Calculated properties

compound; system; functional; harmonic frequency ω [cm^-1]; harmonic wavenumber after ¹⁶O → ¹⁸O isotopic substitution of the defect's oxygen [cm^-1]; wavenumber ν̃ in the harmonic approximation (C-13 rather than C-12 at a site 1.26 Å away from the defect's O) [cm^-1]
diamond (C); O on a lattice site adjacent to Sn on a lattice site, charge -2, C1 but nearly Cs symmetry, local vibrational mode: the only one found about its light atoms, mainly a stretch of C-O; r2SCAN; 1684; 1639; 1654